First-principles data

Ca₄NiAu₃ (Cm, no. 8) by DFT-r2SCAN => net spin moment 0.00 μB/atom
LiHfIrSn (F-43m) by DFT-r2SCAN => net spin moment 0.00 μB/atom
Pd₇PtIn₂Al₂ (Pm, no. 6) by r2SCAN+rVV10 => net spin moment 0.00 μB/atom
tetragonal dimanganese boride (I4/mcm, no. 140) by DFT-r2SCAN => net spin moment 0.00 μB/atom
Na₂CdTiSe₄ (Pc, no. 7) by r2SCAN+rVV10 => net spin moment 0.00 μB/atom
Cu₂RhSiSe₄ (I-42m, no. 121) by DFT-HSE06 => net spin moment 0.00 μB/atom
cadmium gallate spinel by DFT-HSE06 => net spin moment 0.00 μB/atom
Sn3O4F4 (P-1) by r2SCAN+rVV10 => net spin moment 0.00 μB/atom